Computed values

HSE06 on r2SCAN geometries gives an O atom (neighbours In at 2.12 Å (which has 6 O), In at 2.17 Å (5 O), In at 2.17 Å (5 O), In at 2.43 Å (6 O); 3.64 Å from the defect) at an O vacancy holding one H (charge +1; as H on metal; the missing O was bonded to 3 In; nearest metals In at 1.9 Å, In at 2.0 Å, In at 2.1 Å, Zn at 3.5 Å and In at 3.5 Å) in non-crystalline In-Zn oxide of metal composition In:Zn = 5:1 (remark: such values missed their lab check; a learned potential made the glass) a ¹⁷O NMR quadrupolar coupling parameter C_Q of 3.19 MHz and an EFG asymmetry parameter η of 0.66. r2SCAN meta-GGA gives an O atom (bonded to 4 Zn; 3.57 Å from the defect) at interstitial H (charge -1; as H on metal; nearest metals Zn at 1.6 Å, Zn at 1.8 Å, Zn at 3.0 Å, Zn at 3.0 Å and Zn at 3.2 Å) in non-crystalline Ga-Zn oxide of metal composition Ga:Zn = 1:5 (remark: such values missed their lab check; a learned potential made the glass; usually not the lowest form at this charge) a ¹⁷O NMR quadrupolar coupling parameter C_Q of 2.57 MHz and an EFG asymmetry parameter η of 0.87. r2SCAN meta-GGA predicts that an O atom (bonded to 2 Ga and 1 Zn; to 2 Ga and 2 Zn without the defect; 2.49 Å from the defect) at an O vacancy holding one H (charge +1; as H on metal; the missing O was bonded to 3 Ga; nearest metals Ga at 1.6 Å, Ga at 2.0 Å, Ga at 3.0 Å, Ga at 3.1 Å and Zn at 3.3 Å) in non-crystalline Ga-Zn oxide of metal composition Ga:Zn = 5:1 (remark: such values missed their lab check; a learned potential made the glass; includes a lasting rearrangement of the glass) has a ¹⁷O NMR quadrupolar coupling parameter C_Q of 4.94 MHz and an EFG asymmetry parameter η of 0.43. HSE06 on r2SCAN geometries gives an O atom (bonded to 2 In and 1 Ga; 3.41 Å from the defect) at an O vacancy with one H 3.3 Å away (charge -1; as H on metal; the missing O was bonded to 1 In and 2 Ga; the metals nearest to the vacant site are In at 1.5 Å, Ga at 1.7 Å, Ga at 2.7 Å, Ga at 3.5 Å and In at 3.7 Å) in non-crystalline In-Ga oxide of metal composition In:Ga = 1:1 (remark: such values missed their lab check; a learned potential made the glass; metals trap two of the electrons, and in HSE06 such forms are almost never as stable as charge +1) a ¹⁷O NMR quadrupolar coupling parameter C_Q of 5.67 MHz. LAK on r2SCAN geometries gives an O atom (bonded to 1 In and 2 Ga; 2.77 Å from the defect) at an O vacancy holding one H (charge +1; as H on metal; the missing O was bonded to 1 In, 1 Ga and 1 Zn; nearest metals Ga at 2.1 Å, Zn at 2.1 Å, In at 2.7 Å, Ga at 2.7 Å and Zn at 3.1 Å) in non-crystalline In–Ga–Zn oxide with [In]:[Ga]:[Zn] = 1:4:1 (remark: such values missed their lab check; a learned potential made the glass) a ¹⁷O NMR quadrupolar coupling parameter C_Q of 5.04 MHz. r2SCAN meta-GGA gives an O atom (bonded to 2 Ga and 1 Zn; 3.75 Å from the defect) at an O vacancy holding one H (charge +1; as H on metal; the missing O was bonded to 3 Ga; nearest metals Ga at 1.6 Å, Ga at 2.7 Å, Ga at 3.2 Å, Ga at 3.4 Å and Zn at 3.4 Å) in non-crystalline Ga-Zn oxide of metal composition Ga:Zn = 2:1 (remark: such values missed their lab check; a learned potential made the glass) a ¹⁷O NMR quadrupolar coupling parameter C_Q of 5.14 MHz and an EFG asymmetry parameter η of 0.33. r2SCAN meta-GGA predicts that an O atom (bonded to 1 In, 2 Ga and 1 Zn at 1.89 to 2.16 Å) in non-crystalline In–Ga–Zn oxide with [In]:[Ga]:[Zn] = 1:2:1 (quenched structure 6, no defects) (remark: such values missed their lab check; a learned potential made the glass) has a ¹⁷O NMR quadrupolar coupling parameter C_Q of -2.66 MHz and an EFG asymmetry parameter η of 0.80. LAK on r2SCAN geometries gives an O atom (bonded to 1 In and 2 Ga; 2.73 Å from the defect) at an O vacancy holding one H (charge +1; as H on metal; the missing O was bonded to 2 In and 1 Ga; nearest metals Ga at 1.7 Å, In at 2.1 Å, In at 2.3 Å, Ga at 3.4 Å and Ga at 3.5 Å) in non-crystalline In-Ga oxide of metal composition In:Ga = 1:2 (remark: such values missed their lab check; a learned potential made the glass) a ¹⁷O NMR quadrupolar coupling parameter C_Q of 5.95 MHz. LAK on r2SCAN geometries predicts that an O atom (bonded to 3 In and 1 Zn; 3.14 Å from the defect) at an O vacancy (charge +2; the missing O was bonded to 1 In and 2 Ga; nearest metals Ga at 2.4 Å, In at 2.5 Å, Ga at 3.4 Å, In at 3.4 Å and Ga at 3.4 Å) in amorphous In-Ga-Zn oxide (In:Ga:Zn = 2:3:1) (remark: such values missed their lab check; a learned potential made the glass; includes a lasting rearrangement of the glass) has a ¹⁷O NMR quadrupolar coupling parameter C_Q of -2.89 MHz. r2SCAN meta-GGA gives an O atom (bonded to 3 In at 2.03 to 2.24 Å) in amorphous In2O3 (defect-free, quenched sample 6) (remark: such values missed their lab check; a learned potential made the glass) a ¹⁷O NMR quadrupolar coupling parameter C_Q of -5.07 MHz and an EFG asymmetry parameter η of 0.78. LAK on r2SCAN geometries gives an O atom (bonded to 2 In, 1 Ga and 1 Zn; 2.67 Å from the defect) at an O vacancy holding two H (charge 0; as two H on metals; the missing O was bonded to 1 In, 1 Ga and 2 Zn; nearest metals Ga at 1.6 Å, Zn at 1.9 Å, In at 2.5 Å, Zn at 2.7 Å and Zn at 3.4 Å) in non-crystalline In–Ga–Zn oxide with [In]:[Ga]:[Zn] = 4:2:3 (remark: such values missed their lab check; a learned potential made the glass) a ¹⁷O NMR quadrupolar coupling parameter C_Q of -2.25 MHz. r2SCAN meta-GGA predicts that an O atom (bonded to 2 Ga and 1 Zn at 1.83 to 2.03 Å) (the lower in coupling of 2 such) in non-crystalline Ga-Zn oxide of metal composition Ga:Zn = 1:2 (quenched structure 6, no defects) (remark: such values missed their lab check; a learned potential made the glass) has a ¹⁷O NMR quadrupolar coupling parameter C_Q of 5.73 MHz and an EFG asymmetry parameter η of 0.41. HSE06 on r2SCAN geometries gives an O atom (bonded to 2 In and 2 Zn at 1.99 to 2.21 Å) in amorphous In-Ga-Zn oxide (In:Ga:Zn = 5:1:6) (defect-free, quenched sample 5) (remark: such values missed their lab check; a learned potential made the glass) a ¹⁷O NMR quadrupolar coupling parameter C_Q of -2.02 MHz. HSE06 on r2SCAN geometries predicts that an O atom (bonded to 1 In and 3 Zn; 3.45 Å from the defect) at an O vacancy (charge 0; the missing O was bonded to 1 In and 3 Zn; nearest metals Zn at 1.6 Å, Zn at 2.1 Å, Zn at 2.3 Å, In at 2.6 Å and Zn at 3.3 Å) in non-crystalline In-Zn oxide of metal composition In:Zn = 1:5 (remark: such values missed their lab check; a learned potential made the glass; the sign means little, as η is near 1) has a ¹⁷O NMR quadrupolar coupling parameter C_Q of 2.35 MHz. r2SCAN meta-GGA gives an O atom (bonded to 2 In, 1 Ga and 1 Zn; to 1 In, 1 Ga and 1 Zn without the defect; 2.98 Å from the defect) at an O vacancy holding one H (charge -1; as H on metal; the missing O was bonded to 1 In, 1 Ga and 2 Zn; nearest metals In at 1.6 Å, Ga at 1.6 Å, Zn at 2.5 Å, Ga at 2.9 Å and Zn at 2.9 Å) in amorphous In-Ga-Zn oxide (In:Ga:Zn = 1:1:2) (remark: such values missed their lab check; a learned potential made the glass; metals trap two of the electrons, and in HSE06 such forms are almost never as stable as charge +1) a ¹⁷O NMR quadrupolar coupling parameter C_Q of 1.64 MHz and an EFG asymmetry parameter η of 0.66. LAK on r2SCAN geometries gives an O atom (bonded to 1 In, 1 Ga and 1 Zn; 3.55 Å from the defect) at an O vacancy holding one H (charge -1; as H on metal; the missing O was bonded to 2 Ga and 2 Zn; nearest metals Ga at 1.8 Å, Zn at 2.2 Å, Ga at 2.4 Å, Zn at 3.3 Å and Ga at 3.6 Å) in non-crystalline In–Ga–Zn oxide with [In]:[Ga]:[Zn] = 1:3:2 (remark: such values missed their lab check; a learned potential made the glass; metals trap two of the electrons, and in HSE06 such forms are almost never as stable as charge +1) a ¹⁷O NMR quadrupolar coupling parameter C_Q of 6.11 MHz.